When a freestanding sheet of BiSbSnTe4 in R3m, No. 160 (1-layer slab) is calculated with HSEsol, the theoretical minimum direct band gap is 1.068 eV. When a Sb dopant on a Mo site in a sheet of MoS2 (1 out of 12) is calculated with LDA, the work function is 5.9 eV. When a sheet of NbS2 in P-3m1 (1 layer) is calculated with vdW-DF, the energy of cleavage is 0.4 J/m². When a Fe dopant on a Ni site (next to 1 Ge, 6 Ni and 6 Si) in ordered NiGe0.25Si0.75 in R3, No. 146 (Fe doping level: 25%) is calculated with r2SCAN, the density of states N(E) averaged over approximately EF ± 0.4 eV is 0.354 states/eV per atom. When ZrWS2Se2 in P3m1 is calculated with PBE+D3(BJ), the density of states N(E) averaged over approximately EF ± 0.4 eV is 0.243 states/eV per atom. We ran PBEsol on a neutral Re vacancy in WReO6 in P4/mmm (32-atom cell) (remark: doubtful) and found that its density of states N(E) averaged over approximately EF ± 0.4 eV is 0.436 states/eV per atom. When CSn in P63mc, No. 186 is calculated with rVV10, the theoretical largest Eg near the Fermi energy is 0.835 eV and the theoretical electronic gap between occupied and empty levels is 0.835 eV. We ran r2SCAN on Ga substituting for Cd in CdMgS2 in P3m1 (1 in 9) (remark: doubtful: the moment doesn't fit the electron count, so bands are partly filled on this k-mesh) and found that its total spin moment per cell is 0.750 μB and its largest local spin magnetic moment μ_spin is 0.166 μB. We ran PBE+rVV10L on As2Ga2In4P3Sb in Cm, No. 8 (remark: doubtful: it includes the strain energy of another functional's geometry) and found that its In4Ga2P3Sb3–In4Ga2P3As3 mixing energy (Cm endmembers as reference) is 10.34 meV atom⁻¹. We ran PBEsol on the (001) surface of PdNi5 in P2/m (18.3 Å film) and found that its magnetic moment per atom is 0.6 μ_B/atom. We ran MACE-MPA-0 (machine-learned potential) on As2Ga3Sb (010) in Imm2, No. 44 (12.4-Å-thick slab) and found that its surface energy is 0.6 J/m². When a freestanding sheet of MoNbSe4 in Cm, No. 8 (2L) is calculated with PBE+D3(BJ), the energy of cleavage is 0.7 J/m². We ran r2SCAN on an As dopant on a Se site (next to 1 Sn and 2 Ti) in Se4SnTi in P2/m, No. 10 (1 out of 16) and found that its density of states N(E) averaged over approximately EF ± 0.4 eV is 0.229 states/eV per atom. We ran rVV10 on a Fe dopant on a Ru site in Al2Ru in I4/mmm, No. 139 (-0.5% (001) epitaxial strain, dopant fraction 1/9) (remark: doubtful) and found that its total spin moment per cell is 0.295 μB and its largest local spin magnetic moment μ_spin is 0.338 μB. We ran r2SCAN on alpha-Sn (111) in Fd-3m, No. 227 (H-terminated 7.6 Å slab) and found that its centre-to-centre vertical distance between the film's highest and lowest atoms other than hydrogen is 4.608 angstrom and its d_min (non-H atoms only) is 2.818 angstrom. When a neutral vacant O site (site 4 of 8) in GeO8Ti2Zr in Pm, No. 6 (24-atom supercell, referenced to the pure elements) is calculated with r2SCAN+rVV10 (remark: doubtful: it includes the strain energy of another functional's geometry), the formation enthalpy is 4.2 eV. When the (110) surface of VNbO4 in I41md (9.4 Å film) is calculated with PBEsol, the mean nearest-neighbor separation is 1.896 angstrom, the distance between the top and bottom atomic planes of the slab is 9.080 angstrom and the minimum distance between any two atoms is 1.821 angstrom. We ran PBE+D3(BJ) on a Si dopant on an I site (site 4 of 4) in triclinic IKO3 (Si doping level: 12.5%) (remark: doubtful) and found that its total spin moment per cell is 0.000 μB and its largest local spin magnetic moment μ_spin is 0.000 μB. We ran PBEsol on CGeSi2 (11-20) in P3m1, No. 156 (8.6-Å-thick slab) and found that its density of states N(E) averaged over approximately EF ± 0.2 eV is 0.187 states/eV per atom. We ran MACE-MPA-0 (machine-learned potential) on NbW3S3Se4Te in Cm (remark: doubtful: it includes the strain energy of another functional's geometry) and found that its W4S3Se4Te–Nb4S3Se4Te mixing energy (Cm endmembers as reference) is -0.085 meV atom⁻¹. We ran HSE06 on ordered Sn0.5Si0.5O2 in Cmmm, No. 65 and found that its theoretical band gap is 4.0 eV. We ran PET-MAD-S 1.6 (machine-learned potential) on In2NP in P3m1, No. 156 and found that its atomic volume is 20 Å³/atom. When the (11-20) surface of CaAlAs in P3m1 (7.9 Å film) is calculated with LDA, the CBM depth below vacuum is 2.9 eV. When the (110) surface of NbRu2Al in Fm-3m (4.4 Å film) is calculated with SevenNet-l3i5 (machine-learned potential), the surface energy is 2.4 J/m².